Simulation summary

2×1-reconstructed clean Si(001), reaction SiHCl3(g) → SiCl3* + H* (dissociative adsorption) at neighbouring atoms of two dimers in one row (bare Ge and bare Ge), 2.36 nm² slab cell by r2SCAN+rVV10 (remark: a state with two lone dangling bonds may have a lower, spin-polarized form) → Si-Ge bond length of the newly formed bond in the product 2.36 angstrom, H-Ge bond length of the newly formed bond in the product 1.53 angstrom
Ge(111), with one H on each top Ge atom, reaction Ge-H* + SiMe3(NMe2) → Ge-SiMe3* + HNMe2 (ligand exchange on a hydrogen-ended surface), 1.25 nm² cell by r2SCAN+rVV10 → Si-Ge bond length of the newly formed bond in the product 2.42 angstrom